DFT results

Formula	Symmetry	Method	Remark	Energy relative to the pyrite phase [meV atom⁻¹]
hexagonal RuS2	No. 194	DFT (LDA)	doubtful: it includes the strain energy of another functional's geometry	548.7
trigonal NiSe2	No. 164	DFT (LDA)	doubtful: it includes the strain energy of another functional's geometry	-11.71
rhombohedral SnTe2	No. 166	DFT (LDA)	doubtful: it includes the strain energy of another functional's geometry	-38.34